DFT results

formula & space group & theory & bulk modulus [GPa] \\
\hline
BaCd$_{2}$AuZn & I4mm, #107 & PET-MAD-S 1.6 (machine-learned potential) & 49 \\
Mg$_{6}$RhIn$_{2}$ & P$\bar{6}$2m, #189 & MACE-MPA-0 (machine-learned potential) & 43 \\
LaPdZnGe$_{2}$ & I$\bar{4}$m2, #119 & DFT (PBEsol) & 105 \\
InGa$_{2}$Sb$_{3}$ & Cmc2$_{1}$, #36 & DFT (PBEsol) & 48 \\
Au$_{2}$AgZn$_{4}$ & R$\bar{3}$m, #166 & PET-MAD-S 1.6 (machine-learned potential) & 88 \\
Ir$_{2}$RhZn & I$\bar{4}$m2, #119 & DFT (PBEsol) & 288 \\
CdBe6S7 & R3m & PET-MAD-S 1.6+D3(BJ) (machine-learned potential) & 89 \\
Nb$_{2}$TiMo & F$\bar{4}$3m, #216 & PET-OMAD-S (machine-learned potential) & 154 \\